DFT results

CoNi<sub>2</sub>In<sub>3</sub> in Cmmm, orthorhombic, double counting: fixed, kelvin: 600 / PBEsol+DMFT at 600 K with a fixed double counting, paramagnetic / PM-state E<sub>gap</sub> (DMFT) 0.0 eV / ratio of the DMFT effective mass to the band mass 1.7 / DMFT electronic specific heat coefficient per formula unit 20.5 mJ/(mol K²) / largest long-lived local moment along one axis in paramagnetic DMFT 0.7 μ_B / maximum instantaneous local moment along a single axis (DMFT) 1.53 μ_B
CaGa<sub>2</sub>Ge<sub>2</sub> in P-3m1, trigonal / r²SCAN / net magnetization 0.00 μ_B/atom
Ni2AlSi3 in Pn-3m / GGA-PBE / net magnetization 0.00 μ_B/atom
Fe<sub>7</sub>Co<sub>4</sub>Si<sub>5</sub> in I-42m, tetragonal / r²SCAN / mass density 7.48 g/cm^3 / energy above the convex hull of competing phases 30 meV/atom / E<sub>coh</sub> 4.99 eV/atom / N(E<sub>F</sub>) 0.33 per eV per atom
RbGaRu2O6 in P21/m / r2SCAN+rVV10 / formation energy from the elements -1.48 eV/atom
NiV<sub>2</sub>Se<sub>4</sub> in C2/m, monoclinic / r²SCAN / mass density 6.01 g/cm^3
Sr2Ir3Al in P63/mmc / r²SCAN / cell volume per atom 19.2 A^3/atom
Mn<sub>3</sub>Fe<sub>8</sub>AlS<sub>16</sub> in P2/m, monoclinic / r²SCAN / cell volume per atom 17.8 A^3/atom
Ra2BiO3I in P21 / HSE / calculated E<sub>g</sub>^dir 4.73 eV
AcCuMgS<sub>3</sub> in Cmcm, orthorhombic / r²SCAN / r2SCAN-calculated ε<sub>inf</sub> 6.75
ZnIn2P2 in Cm / r2SCAN+rVV10 / mass density 4.43 g/cm^3 / E<sub>coh</sub> 2.96 eV/atom
Li4Ba3N in P63/m / r²SCAN / net magnetization 0.00 μ_B/atom